[PET-MAD-S 1.6 (machine-learned potential)] CaLa4Ag5 (P4/mmm, no. 123): formation enthalpy = -0.27 eV per atom
[rVV10] Ga2Te5 (Cmc21, no. 36) (remark: doubtful): electron band mass = 0.33 m₀
[DFT-HSE06] AgS2 (Pa-3, no. 205), (001) facet, d_slab = 9.2 Å: work function = 5.47 eV
[mBEEF] Cu6ZnGa (P-6m2, no. 187), neutral Cu vacancy (site 2 of 2), supercell of 24 atoms: mean density of states in a window of roughly ±0.4 eV centred on EF = 0.270 states/eV per atom
[revTPSS] Rb2AuCuTe2 (C2/m, no. 12), (010) facet, d_slab = 8.1 Å (remark: doubtful: it includes the strain energy of another functional's geometry): surface energy σ = 0.27 J/m^2
[DFT-r2SCAN] ordered Zr4PtIn1.5Ga1.5 (I4/mmm, no. 139): V/N = 19.8 Å³ per atom
[DFT-HSE06] CoPtPdNi (I-4m2), (100) surface, 3.8 Å film: mean density of states in a window of roughly ±0.2 eV centred on EF = 0.385 states/eV per atom, near-EF spin polarization = -21.30 %, max. atomic spin moment ms = 2.438 Bohr magnetons
[WC] Pt4Cu5Al (P-1, no. 2): calculated energy band gap = 0.00 eV
[DFT-r2SCAN] Hf2WCr3 (R-3m, no. 166), Zr-for-Hf substitution, doped with 12.5% zirconium: mean density of states in a window of roughly ±0.4 eV centred on EF = 0.616 states/eV per atom
[HSE12s] MoFePtNi (I-4m2, no. 119): magnetic moment = 0.93 μB/atom
[DFT-HSE06] Mg5ZnO6 (P4/mmm, no. 123), Au-for-Zn substitution, 1/4 substitution: calculated E_LUMO − E_HOMO = 0.000 eV
[DFT-r2SCAN] Ni2AgIn2 (P3m1), (11-20) surface, 4.3 Å film: mean distance to the closest neighbouring atom = 2.526 Å, film thickness t from the outermost nuclear positions = 2.894 Å, minimum interatomic distance = 2.434 Å